Computed values

Formula; Space group; Case; Functional; Remark; Specific surface energy [J m-2]
orthorhombic Ba₄CaCu₂O₆(CO₃); #38; (011) facet; r2SCAN+U+rVV10; may be polar; 1.02
monoclinic intermetallic Zr₃ZnGa₃; #12; (201̄) facet; DFT (r2SCAN); -; 1.61
ε-TiO; -; (112̄1) facet; DFT (r2SCAN); -; 2.09
monoclinic indium gallium nitride InGa₇N₈; #8; (010) facet; DFT (r2SCAN); -; 2.30